compound; space group; case; theory; remark; result
Li₄Ba₃Bi₄ (011); Immm, No. 71; outermost layer LiBa, subsurface Bi; r2SCAN+rVV10; -; work function 3.47 eV
YMgInS₄; Imma, No. 74; calcium on the yttrium site (Ca_Y); r2SCAN with HSE06 band edges; further charges may be stable; "transition level above valence band (0/-1) 0.47 eV; transition level below conduction band (0/-1) 1.25 eV"
Ca₂Rh₅B₄ (001); Fmmm, No. 69; outermost layer half a layer of Rh, subsurface Ca; DFT (r2SCAN); -; tensile surface stress averaged over directions 0.7 N/m
SrPtIn (001); Pnma, No. 62; outermost layer Sr, subsurface Pt; DFT (r2SCAN); -; work function 2.61 eV